PET-OMat-S (machine-learned potential) run on Ru₂Ta [I4₁/amd, No. 141] finished: bulk elastic modulus = 251 GPa
BEEF-vdW run on Sc₂C (discandium carbide) [R3̄m, No. 166], (112̄0)-oriented surface, 13.2 Å slab finished: electronic density of states near the Fermi level (within about 0.2 eV) = 0.792 states/eV per atom
AM05 run on (010) SnCuPd₄ surface [C2/m, No. 12], 4.3 Å slab finished: computed energy band gap = 0.00 eV
r2SCAN run on (100) η-Sn₄Au surface [Ccce, No. 68], 9.8 Å slab finished: E_vac − EF = 4.29 eV